Cu$_2$Te$_4$BrCl, 2D sheet by PET-OMat-S+D3(BJ) (machine-learned potential) (remark: doubtful: it relaxed to a cell whose proportions differ from the given one's by over 8%) => energy of mixing from CuTe2Cl and CuTe2Br as such sheets 0.365 meV/atom